DFT results

Compound & Space group & Case & expt. & Functional & Result \\
\hline
rock-salt PbSe & Fm-3m & -2.4% biaxial strain in the (110) plane & unstrained PbSe (rocksalt, Fm-3m): smallest direct gap = 0.29 eV (300 K, direct) & HSE06 & calculated smallest direct gap 0.611 eV; energy relative to the unstrained cell 11.39 meV/atom; mean in-plane stress, positive in tension -3.273 GPa \\
YTeBr & Pmmn, orthorhombic & (001) biaxial strain, ε = +1% & - & r²SCAN+rVV10 & calculated smallest direct gap 1.847 eV \\